Formula  Symmetry  Case  Functional  Remark  Result
monoclinic InBi2O4F  No. 12  (010) facet, 6.8 Å thin film  r²SCAN  -  ionization potential 6.2 eV
orthorhombic MgZr3 intermetallic  No. 59  neutral native magnesium interstitial (Mg_{i}), Mg-rich environment, 32 atoms per supercell  HSE  doubtful: it includes the strain energy of another functional's geometry  E_f 3.3 eV
delafossite CuAlO2  R-3m  (11-20) surface, 10.0 Å film  PBEsol+D3(BJ)  -  EA 3.0 eV
trigonal ordered YCuGe0.5Sn0.5  No. 156  neutral missing copper atom (v_{Cu}) (7-fold site), 24 atoms per supercell, pure elements as reference  r²SCAN  -  E_f 0.8 eV
Th3P4-type trizirconium tetranitride  -  lead substituting for zirconium (Pb_{Zr}), 1 out of 12  r²SCAN  -  lattice constant a 6.827 Å; mean dopant-site bond length (CN = 8) 2.444 Å; relative change in volume per atom 2.227 %
monoclinic Sr3Cu2In4 intermetallic  No. 12  (110) facet, 17.2 Å thin film  GGA-PBEsol  doubtful: the cells may differ in a second way, such as a distortion that only some of them made, so their differences needn't come from the stated change  workfunction 3.3 eV
Zn2TiO4  P4322  Ga substituting for Ti, 1 in 4  PBEsol+U  doubtful  cell spin magnetic moment 0.104 μB; maximum atom-resolved spin moment 0.026 μB
CaNi2Ga  P63/mmc  (10-10) surface, 10.6 Å film  GGA-PBEsol  doubtful  DOS within ~0.2 eV of EF 0.787 states/eV per atom
rhombohedral Sn2Pb3Se4Te  No. 160  (11-20) facet, 4.3 Å thin film  HSE  -  ionization potential 5.0 eV
orthorhombic magnesium vanadium oxide (MgVO3)  No. 63  antimony substituting for magnesium (Sb_{Mg}), 1 out of 6  HSE  -  calculated width of the largest electronic gap close to EF 2.788 eV; calculated electronic gap between occupied and empty levels 2.788 eV; cell spin magnetic moment 7 μB; maximum atom-resolved spin moment 1.553 μB
tetragonal TiTaMo2 intermetallic  No. 99  (110) facet, 8.9 Å thin film  GGA-PBEsol  -  DOS within ~0.2 eV of EF 1.032 states/eV per atom
tetragonal PdAgSn4 intermetallic  No. 123  (101) facet, 3.8 Å thin film  HISS  -  calculated band gap Eg 0.0 eV
ScHf3Al8  P3m1  -  r²SCAN  -  DOS within ~0.4 eV of EF 0.381 states/eV per atom
rhombohedral platinum gallium oxide (Pt3GaO8)  No. 166  neutral native gallium interstitial (Ga_{i}), periodic cell with 24 atoms  GAM  -  DOS within ~0.4 eV of EF 0.344 states/eV per atom
orthorhombic ordered AlP0.5As0.25Sb0.25  No. 38  selenium substituting for arsenic (Se_{As}), 1 out of 6  HSE  doubtful  energy of substitution 0.5 eV
tetragonal gold tin phosphide (AuSn5P4)  No. 139  (100) facet, 5.9 Å thin film  GGA-PBEsol  doubtful: the k-mesh, or the interpolation on it, may be too coarse  workfunction 4.6 eV